Crystal  Symmetry  Method  Remark  Result
Mg3Ni2Ag  P4/mmm  r²SCAN  -  ΔEf -0.12 eV atom⁻¹
NdV₂O₆(IO₃)  Pbcm  HSE06  4f levels left out  calculated lowest direct bandgap 3.94 eV; calculated energy gap including spin-orbit interaction 3.90 eV; calculated min. direct gap (incl. SOC) 3.94 eV